Simulation summary

PBE gives rhombohedral Sb (-0.75% uniaxial strain along [0001]) a lowest optical-branch frequency at the BZ center (negative for an imaginary mode) of 101.4 cm^-1.